Simulation summary

formula, symmetry, case, method, remark, result
hydroxylated m-HfO2(-111) slab with 2.3 singly coordinated and 2.3 bridge-bonded OH groups per nm² of surface, -, "surface Hf atom (bonded to 6 O, and to Cl of the adsorbate; 1.5 Å below the adsorbate-free surface's top heavy atom; one of 2 alike) beside reacted SiCl2 (split into ClSi (on Hf and O) and Cl (on Hf)), 0.76 nm⁻² coverage", r2SCAN on r2SCAN+rVV10 geometries, other products may be lower, "atoms-in-molecules (AIM) charge on Hf in the ground state 2.65 e; Bader charge on core-ionised Hf, counting the hole's positive charge 2.77 e; range (max − min) of Hf 4f7/2 shifts over like atoms in the initial-state approximation 0.18 eV"
monoclinic HfZrO4, #7, "O vacancy adjacent to a N-for-O substitution, polar o-phase, Hf/Zr on alternating (001) planes, q = -1, first O site: 2 × Hf at 2.12–2.24 Å, 2 × Zr at 2.15–2.26 Å, second O site: 2 × Hf at 2.13–2.25 Å, 2 × Zr at 2.13–2.26 Å", r2SCAN meta-GGA, -, Bader charge of one Hf atom 1.7 Å from the defect center 2.36 e; Bader charge of one Hf atom 1.8 Å from the defect center 2.42 e; Bader charge of one O atom 2.7 Å from the defect center -1.32 e; Bader charge of one O atom 2.8 Å from the defect center -1.36 e; Bader charge of one O atom 2.9 Å from the defect center -1.34 e; average net Bader charge of 2 oxygen atoms at a distance of 3.0 Å from the defect centre -1.35 e
α-cristobalite SiO2(101) with 2.4 OSiMe3 and 2.4 OH per nm², -, "Hf atom (bonded to 4 F, and to O of the surface) of intact adsorbed HfF4, coverage 0.61 per nm²", r2SCAN on r2SCAN+rVV10 geometries, one of several forms of this termination, "atoms-in-molecules (AIM) charge on Hf in the ground state 2.72 e; Bader charge on core-ionised Hf, counting the hole's positive charge 2.98 e; ΔN_Bader of the adsorbate (core-hole state minus ground state, overestimates charge transfer) 0.19"
Si(100)-(2×1) with one OH and one H coadsorbed on each dimer in a non-alternating arrangement along the row, -, "Hf atom (bonded to 4 Cl, and to 2 O of the surface) of intact adsorbed HfCl4, 0.85 nm⁻² coverage", r2SCAN on r2SCAN+rVV10 geometries, -, atoms-in-molecules (AIM) charge on Hf in the ground state 2.43 e
one Hf atom on unsupported monolayer h-BN with one missing N atom, -, "adsorption minimum, atom coming from beneath the sheet", r2SCAN+rVV10, -, atoms-in-molecules (AIM) charge on Hf 0.91 e; site-projected moment of Hf (Hirshfeld scheme) 0.64 μB; total spin magnetic moment 1 μB; minimum Hf–B distance 2.26 Å